DFT results

VFeMo6B8 (vanadium iron molybdenum boride) (Cm) | HISS (remark: doubtful: it includes the strain energy of another functional's geometry) | VMo3B4–FeMo3B4 mixing energy (Pm endmembers as reference): -5.498 meV per atom